diamond cubic elemental silicon, pair made of an arsenic substitutional and a carbon substitutional, charge state -1 / DFT (r2SCAN) (remark: such values missed their lab check; one k-point can split like atoms by about 0.3 eV; the frozen core may make Si's shifts 10 to 20% too large) / average change in silicon 2p binding energy from its perfect-crystal value for 3 atoms 2.5 Å from the defect center (initial-state approximation) -0.06 eV / average change in silicon 2p binding energy from its perfect-crystal value for 3 atoms 3.3 Å from the defect center (initial-state approximation) -0.02 eV / average change in silicon 2p binding energy from its perfect-crystal value for 5 atoms 3.8 Å from the defect center (initial-state approximation) -0.21 eV / average change in silicon 2p binding energy from its perfect-crystal value for 3 atoms 4.5 Å from the defect center (initial-state approximation) -0.46 eV / average change in silicon 2p binding energy from its perfect-crystal value for 2 atoms 4.7 Å from the defect center (initial-state approximation) -0.30 eV / average change in silicon 2p binding energy from its perfect-crystal value for 3 atoms 5.2 Å from the defect center (initial-state approximation) -0.33 eV
α-quartz silicon dioxide, pair made of hafnium incorporated on the silicon sublattice and a hydrogen interstitial defect, charge state -1 / DFT (r2SCAN) (remark: such values missed their lab check; the frozen core may make Si's shifts 10 to 20% too large) / initial-state Si 2p core-level shift ΔE_B with respect to the perfect crystal for the atom at 2.2 Å from the defect centre -1.51 eV / initial-state Si 2p core-level shift ΔE_B with respect to the perfect crystal for the atom at 3.0 Å from the defect centre -1.29 eV / initial-state Si 2p core-level shift ΔE_B with respect to the perfect crystal for the atom at 3.5 Å from the defect centre -0.81 eV / initial-state Si 2p core-level shift ΔE_B with respect to the perfect crystal for the atom at 3.8 Å from the defect centre -1.01 eV / initial-state Si 2p core-level shift ΔE_B with respect to the perfect crystal for the atom at 4.1 Å from the defect centre -1.04 eV